Calculated properties

* post-perovskite IrNaO3, substrate: MgO(111): r²SCAN strain ε at the optimal simple lattice match with MgO(111) 12 %, minimum coincidence cell area A_min on MgO(111) for misfit up to 2% 153 Å²